First-principles data

According to r2SCAN meta-GGA, an O₂ molecule at an interstitial site in amorphous InGaZnO with an In:Ga:Zn ratio of 3:1:1 (charge -2, as a peroxide ion, with O bonded to In at 2.24 Å, In at 2.31 Å, and O bonded to Ga at 2.03 Å, In at 2.14 Å, In at 2.40 Å) (remark: a learned potential made the glass) has a d(O–O) of 1.488 Å, a wavenumber of the highest harmonic normal mode of the defect in a frozen host of 882 cm^-1 and a mean Bader charge on those oxygen atoms of -0.71 e.
According to r2SCAN+rVV10, Al/Ta co-substituted ZrO₂ (monoclinic, P21/c) with cation fractions of 6.25% and 6.25%, respectively (lattice-matched to the polar phase's (001) plane under -2% biaxial strain, own minimum-energy orientation, cation disorder from a single Zr₂₈Al₂Ta₂O₆₄ SQS) has an effective CN of Al of 5.5, an average bond length lav of Al of 1.939 Å, an effective CN of Zr of 6.6, an average bond length lav of Zr of 2.121 Å, an effective CN of Ta of 6.6 and an average bond length lav of Ta of 2.029 Å.
At the HSE06 ΔSCF on r2SCAN+rVV10 geometries level, an O atom (bonded to H and C, and to Hf of the surface; donating an H bond to O) of intact adsorbed MeOH on amorphous HfO₂ with 6.7 OH groups/nm² (surface coverage 0.84 nm⁻²) (remark: not checked against measurements; one small patch, and a learned potential made the glass) shows an O 1s XPS chemical shift referenced to gaseous methanol (O bonded to H and C) of -1.41 eV.
According to HSE06 on r2SCAN geometries, a primary knock-on carbon atom in silicon carbide (F-43m) (184-atom simulation box at 0 K, individual trajectory at recoil energy 27.1 eV, 4 bonded Si neighbours, impulse along [0.75 0.4 1] at 54° to the direction towards one of them, C atom 2.9 Å forward along the recoil axis and 1.0 Å off it) (remark: not checked against measurements) has a trajectory maximum of E_pot − E_pot(perfect crystal) of 23.38 eV.
At the PBEsol on r2SCAN+rVV10 geometries level, a freestanding (001)-oriented HfO₂ thin film 6 cation layers thick, cut from the ferroelectric orthorhombic Pca2_1 phase (P ∥ c, 1×2 supercell of area 52 Å², 2 OH⁻/H⁺ adsorbate pairs on the +/− polar faces, 2 In on Hf sites plus 1 V_O, dopants in the first cation layer at the − face) (remark: not checked against measurements) shows a solution energy (taking up bixbyite In2O3 and giving off monoclinic HfO2) of -0.249 eV per In.
At the binary-encounter-Bethe (BEB) theory on Hartree-Fock orbitals with an ωB97M-V threshold level, gaseous HfCl(OMe)2 (name: chlorodimethoxohafnium) (remark: not checked against measurements; Hartree-Fock's electronic state may differ from DFT's) shows a total electron-impact ionization cross section at 50 eV of 14.6 Å², a total electron-impact ionization cross section at 70 eV of 15.7 Å², a total electron-impact ionization cross section at 100 eV of 15.4 Å², a total electron-impact ionization cross section at 200 eV of 12.5 Å², a total electron-impact ionization cross section at 500 eV of 7.46 Å² and a total electron-impact ionization cross section at 1000 eV of 4.55 Å².
At the r2SCAN+rVV10//rev-vdW-DF2 level, the reaction Mo(C6H6)* → Mo(cyclo[CCHCHCHCHCH])* + H* on Si-terminated Mo3Si(110) (remark: the same calculation in rev-vdW-DF2 missed its lab check) shows an activation energy from the adsorbed reactant of 1.75 eV.
According to harmonic transition-state theory on optB88-vdW//rev-vdW-DF2, the reaction AlHCl* → AlH* + Cl* on Rh(111) (remark: the same calculation in rev-vdW-DF2 missed its lab check on barriers; the barrier may be far too high, as the path may not begin at the reactant's lowest pose) has a log10 of the reverse reaction rate per site in s⁻¹ at unit coverages and 300 °C of 10.3.